First-principles data

r2SCAN+rVV10 gives a vacuum-separated ZrO2 (100) slab containing 8 cation planes and constructed from the tetragonal structure (space group P42/nmc) (Miller indices referred to a 3.6 × 3.6 × 5.2 Å cell, 1 HCl adsorbed per 37 Å² surface cell on each side) (remark: the same calculation in HSE06 missed its lab check; sensitive to the arrangement of H; the k-mesh can miss a band edge) an E_vac − E_VBM(bulk) averaged over both surfaces of 8.19 eV.

r2SCAN+rVV10 predicts that a vacuum-separated HfO2 (101) slab containing 6 cation planes and constructed from the tetragonal structure (space group P42/nmc) (indexed on a 3.6 × 3.6 × 5.2 Å cell, bare, doped with 1 N for O and 1 F for O per 45 Å² cell, dopants in the outermost cation layer) (remark: not checked against measurements; the doped film is only metastable; the k-mesh can miss a band edge) has an ionization energy of the surface near the dopants of 6.85 eV, an ionization energy (IE) on the side opposite the dopants of 7.16 eV, an E_vac − E_CBM at the surface near the dopants of 2.15 eV, an electron affinity E_ea of the film face away from the dopants of 2.46 eV and a calculated band-gap energy (counting any surface states) of 4.70 eV.

r2SCAN+rVV10 predicts that a free-standing (001) film of 6 cation layers cut from monoclinic (P21/c) Hf0.5Zr0.5O2 (Hf and Zr in alternate planes, with 3 H2O taken up on each face per 27 Å² cell) (remark: the same calculation in HSE06 missed its lab check; some molecules are loosely bound and turn easily; sensitive to the arrangement of H; the k-mesh can miss a band edge) has an ionisation energy from the bulk band edge (face with the higher vacuum level) of 5.97 eV and a bulk-referenced ionization potential on the side with the lower vacuum level of 5.73 eV.